DFT results

compound, space group, system, method, result
ZrSnO4, Pmmm, -, HSE06, "calculated smallest direct band-gap energy E_g,dir 3.66 eV"
ScCu7As, P4/nmm, -, r²SCAN, enthalpy of formation -0.28 eV/atom
α-PbO2, Pbcn, -, HSE06, magnetic moment 0.00 μ_B/atom
Cs3SbTe4, Pnma, temperature: 300, "Boltzmann equation in PET-MAD, on a structure that the potential relaxed and DFT didn't", MLIP-BTE average phonon linewidth normalized by frequency at room temperature 9.61 %
Ba3Ti3O8, P-1, -, r²SCAN+U, maximum local magnetic moment 0.64 μ_B; saturation magnetic polarisation J_s 0.00 T; energy gain of the FM state over the most stable alternative spin configuration -68 meV per magnetic atom
K4ZnMnV4O14, P-4, temperature: 300, HSE06, "relative contribution of four-phonon processes to the scattering of heat-carrying modes at room temperature, from the Boltzmann transport equation with HSE06 32.1 %; HSE06 BTE mean free path Λ_50 at 50% thermal conductivity accumulation at room temperature 3.1 nm"
Cu2MgTe2, P-3m1, -, HSE06+D3, magnetic moment 0.00 μ_B/atom
CaIn2SbAs, P-3m1, -, HSE06 with spin-orbit coupling, "HSE06+SOC band gap 0.21 eV; signed inversion gap at the HSE06 level (positive if normal, negative if inverted) 0.26 eV"
BeCN2, Amm2, -, HSE06, hole Fermi surface complexity factor (HSE06) 7.4; smallest principal hole effective mass (HSE06) 0.40 m_0; smallest HSE06-calculated vertical energy distance from the hole band to the next band near the VB edge 0.76 eV; assured hole Fermi surface complexity factor (HSE06) 3.6; assured HSE06 hole DOS effective mass 2.11 m_0
Ni2IrPt2, C2/m, -, r²SCAN+rVV10, "plasma frequency anisotropy ω_p,mid/ω_p,max along the principal axes 0.90; total solar absorptance of a smooth, flat surface 27 %; T_vis (daylight, 10 nm thick film) 13 %; quasi-static Q_LSPR (−ε_1/ε_2) at 633 nm 0.58; reflectance (633 nm) 73 %; polarised reflectance contrast ΔR at 633 nm 3 points"
CsSnBi, C2221, -, r²SCAN, enthalpy of formation -0.39 eV/atom
CdZnTeS, R3m, -, HSE06, atomic volume 27.2 A^3/atom